Computed values

| formula | system | theory | remark | transition level (0/2−) below E$_{c}$ [eV] |
|---|---|---|---|---|
| interstitial O in amorphous InGaZnO$_{4}$ (cooling rate of 270 × 10¹² K/s) | at a site where it rests at charge 0 as a peroxide ion, with O bonded to In at 2.17 Å, In at 2.23 Å, In at 2.24 Å, and O bonded to Ga at 1.90 Å, In at 2.25 Å | r2SCAN | a learned potential made the glass; not checked against measurements, and a related check on crystals missed; the RPA puts such levels lower in energy; one site in one model | 0.91 |